- CuGaSn (F-43m), on the lattice of NiGaSn: GGA-PBEsol density of states within about 0.2 eV of the Fermi energy 0.319 states/eV per atom, ⟨vF⟩ 11.46 10⁵ m/s
- Y2RhGa3 (Cm): DFT-LDA density of states within about 0.2 eV of the Fermi energy 0.591 states/eV per atom